Computed values

According to r2SCAN-D4//PBE0-D3(BJ), the gas-phase reaction Zr(OMe)3(SH) → Zr(OMe)3 + SH (remark: not checked against measurements) has a bond dissociation enthalpy at 298 K of 373.8 kJ mol⁻¹.
At the r2SCAN + SOC level, HfGeTe in P4/nmm, No. 129 (geometry optimized at the r²SCAN level) shows a vF (Fermi-surface average) of 7.89 ×10⁵ m/s.
According to r2SCAN + defect scattering theory, N in an interstitial position (N_i) in zirconium monosilicide in Cmcm, No. 63 (remark: not checked against measurements; another form has nearly the same energy) has an orientationally averaged specific residual resistivity (dilute limit) of 47.6 μΩ cm per at.%, a dilute-limit defect resistivity per at.% for current along a of 62.9 μΩ cm per at.%, a b-axis residual resistivity per atomic percent in the dilute limit of 47.8 μΩ cm per at.% and a c-axis residual resistivity per atomic percent in the dilute limit of 32.1 μΩ cm per at.%.
At the r2SCAN level, a vacant Mo site (Va_Mo) in 2H-molybdenum disulfide (net magnetization 0 μB (q = 0), 1 μB (q = -1)) (remark: the spin is unsure; may be a broken-symmetry spin state; such values missed their lab check) shows a PL FWHM (0 K, electron capture, initial charge 0) of 0.04 eV.
At the HSE06 level, an O vacancy (charge +1; the missing O was bonded to 2 In and 1 Ga; nearest metals Ga at 1.9 Å, In at 2.1 Å, In at 2.4 Å, Ga at 3.0 Å and Ga at 3.4 Å) in non-crystalline In-Ga oxide of metal composition In:Ga = 1:2 (remark: not checked against measurements; a learned potential made the glass) shows an energy relative to the average of the two neighboring charge states (positive if this form is never stable) of 0.44 eV.
At the RPBE//r2SCAN+rVV10 level, the reaction MoCl4* → MoCl3* + Cl* (further dissociation; following MoCl5 → MoCl4* + Cl*; the grafted Mo is bonded to four Mo of the surface) on Mo(110) clean surface (lateral cell area of 1.12 nm²) (remark: not checked against measurements) shows a reaction barrier of 0.22 eV.
According to HSE06, Si-site Ga (Ga_Si) in zinc-blende Ge0.5Si0.5 in F-43m, No. 216 (ordered cell, defect charge -1) has an on-site IFC of Ga (isotropic) of 11.0 eV/Å².
At the scalar-relativistic PBE0 level, the O + F system (two neutral atoms in free space) (CM-frame energies, classical scattering off the repulsive wall of the lowest electronic state found) (remark: not checked against measurements; the basis may hold a barely bound electron too tightly) shows a transport cross section at 100 eV of 1.32 Å², a transport cross section at 300 eV of 0.748 Å², a transport cross section at 1000 eV of 0.323 Å² and a transport cross section at 3000 eV of 0.114 Å².
At the optB88-vdW//rev-vdW-DF2 level, AlH2(CH2CHCH2) adsorbed on Al/Ir-terminated IrAl(110) (remark: the same calculation in rev-vdW-DF2 missed its lab check; a bond is so stretched that an adsorbate may be little more than its pieces) shows an adsorption energy (negative values indicate binding) of -3.56 eV and a formation energy E_f with respect to solid aluminum and gaseous CH4 and H2 of 0.35 eV.
According to r2SCAN-D4//ωB97X-D3(BJ), the gas-phase dissociation MoO2Cl(NEtMe) → MoO2(NEtMe) + Cl (remark: not checked against measurements) has a dissociation energy at 0 K of 4.47 eV.
According to HSE06 (partly with r2SCAN force constants) + T-matrix and Boltzmann transport, Ga-site Li (Li_Ga) in wurtzite gallium nitride in P63mc, No. 186 (defects of charge -2 at 1×10²⁰ cm⁻³, no scattering by free electrons or holes, mean over crystal directions) (remark: the same calculation in r2SCAN missed its lab check on dopants that give free carriers; the defect's scattering is probably a little low) has a κ_lat at room temperature with boundary scattering (L = 20 nm) of 16.4 W/mK, a κ_lat at room temperature with boundary scattering (L = 100 nm) of 36.5 W/mK and a κ_lat at room temperature with boundary scattering (L = 1000 nm) of 73.7 W/mK.
At the PBEsol + a wind-force scattering model level, the jump of one solute Ir atom into a neighboring Nb vacancy in niobium in Im-3m, No. 229 (jump vector (0.5, 0.5, 0.5) in fractional coordinates, jump length 2.86 Å) (remark: the same calculation in r2SCAN missed its lab check; its sign is often wrong in transition metals) shows an electron-wind coefficient K = Z*_wind ρ for current along the jump (negative for a push along the electron flow) of 71 uOhm cm.